First-principles data

Task: estimate the r2SCAN meta-GGA result for the (103) surface of SrLa2Ta2N6 (I4/mmm) (ending in N over La and N).
Answer: calculated gap at face 0.35 eV

Q: What does r²SCAN+rVV10 give for the monoclinic Ba4 Fe3 Se10 (010) surface (No. 14) (top layer Se, then half a plane of Fe, Se, Se, Ba, Ba and FeSe2)?
A: The calculated gap at face is 0.13 eV.

Q: What does r²SCAN+rVV10 give for the triclinic C12H12F4O8Zn (110) surface (No. 2) (top layer H, then H3O3)?
A: The calculated gap at face is 3.42 eV.

Task: estimate the r2SCAN meta-GGA result for the tetragonal Bi1 Ga1 Ni2 Zr2 (001) surface (No. 122) (top layer half a plane of Ni, then Zr).
Answer: calculated gap at face 0.00 eV

Q: What does r2SCAN meta-GGA give for the orthorhombic Al1 Ca1 In1 S4 (010) surface (No. 63) (top layer 2 S, then InAl)?
A: The calculated gap at face is 1.79 eV.

Q: What does r2SCAN meta-GGA give for the (101) surface of LaCuOTe (P4/nmm) (ending in Te over CuO)?
A: The calculated gap at face is 1.12 eV.

Task: estimate the r2SCAN meta-GGA result for the monoclinic Cl3 Cu1 Rb1 (110) surface (No. 15) (top layer RbCl, then Rb).
Answer: calculated gap at face 1.04 eV

Task: estimate the r2SCAN meta-GGA result for the rock salt MgS (100) surface (No. 225) (top layer MgS, then MgS).
Answer: calculated gap at face 3.46 eV

Q: What does r²SCAN+rVV10 give for the (100) surface of CsSbSe2 (P21/c) (ending in CsSe over Se)?
A: The calculated gap at face is 1.54 eV.

Task: estimate the r2SCAN meta-GGA result for the pre-perovskite PbTiO3 (001) surface (No. 87) (top layer PbTiO3, then PbTiO3).
Answer: calculated gap at face 2.64 eV

Task: estimate the r²SCAN+rVV10 result for the (100) surface of SrSc2Se4 (Pnma) (ending in Sr over Se).
Answer: calculated gap at face 1.29 eV

Q: What does r2SCAN meta-GGA give for the wurtzite-stannite Cu2MnGeS4 (010) surface (top layer 2 S, then 2 Cu)?
A: The calculated gap at face is 1.14 eV.

Task: estimate the r²SCAN+rVV10 result for the monoclinic P2 S7 (100) surface (No. 14) (top layer S, then S).
Answer: calculated gap at face 2.26 eV

Task: estimate the r2SCAN meta-GGA result for the tetragonal Al1 Ga1 O6 Te1 (110) surface (No. 102) (top layer 3 O, then Ga2Al2Te2O6).
Answer: calculated gap at face 0.39 eV

Task: estimate the r2SCAN meta-GGA result for the monoclinic Cu2 Hg1 S1 Se3 Si1 (010) surface (No. 8) (top layer Cu, then Se).
Answer: calculated gap at face 0.37 eV

Task: estimate the r2SCAN meta-GGA result for the (110) surface of Sb2O3 (Pccn) (ending in Sb over O).
Answer: calculated gap at face 2.66 eV

Task: estimate the r²SCAN+rVV10 result for the orthorhombic Hg2 Mg1 Te3 (010) surface (No. 36) (top layer Hg2 Mg1 Te3, then Hg2 Mg1 Te3).
Answer: calculated gap at face 0.75 eV

Q: What does r2SCAN meta-GGA give for the orthorhombic B4 W1 Y1 (010) surface (No. 55) (top layer B, then B and Y)?
A: The calculated gap at face is 0.00 eV.

Q: What does r²SCAN+rVV10 give for the orthorhombic Cl5 Pu1 Rb2 (110) surface (No. 62) (top layer Cl, then Cl)?
A: The calculated gap at face is 0.57 eV.

Task: estimate the r2SCAN meta-GGA result for the cubic Ca2 F1 N1 (100) surface (No. 227) (top layer Ca, then NF).
Answer: calculated gap at face 1.71 eV

Q: What does r²SCAN+U give for the (11-1) face of kosmochlor (NaCrSi2O6) (top layer NaO, then SiO)?
A: The calculated gap at face is 1.18 eV.

Task: estimate the r²SCAN+rVV10 result for the orthorhombic Rb2 Se2 Te1 (010) surface (No. 36) (top layer Rb, then Rb and 2 Se).
Answer: calculated gap at face 1.03 eV

Q: What does r2SCAN meta-GGA give for the (110) face of malayaite (CaSnSiO5) (top layer O, then CaSiO)?
A: The calculated gap at face is 2.84 eV.

Q: What does r2SCAN meta-GGA give for the monoclinic O6 Sr1 Ti2 Zn1 (010) surface (No. 15) (top layer Zn, then 2 O and Sr)?
A: The calculated gap at face is 3.75 eV.